{"formula": "ordered ZnSe0.5Te0.5", "sg": "R3m", "case": "ε_biax = +1% in the (0001) plane", "xc": "PET-OMat-S (machine-learned potential)", "volume [Å³ per atom]": 27.0}
{"formula": "HfZrTi2O8", "sg": "Pm", "case": "ε_[010] = -0.75%, uniaxial", "xc": "DFT (PBEsol)", "longest distance from Ti to its first shell of neighbours [Å]": 1.984, "mean transverse strain [%]": 0.113}
{"formula": "NaYGe2O6", "sg": "P4/mmm", "case": "external pressure of 16 GPa", "xc": "DFT (PBEsol)", "change in volume [%]": -6.590}
{"formula": "AuBe5-type ZrNi5", "case": "ε_biax = -1.2% in the (111) plane", "xc": "DFT (PBE)", "remark": "doubtful", "magnetic moment [μB per atom]": 0.09}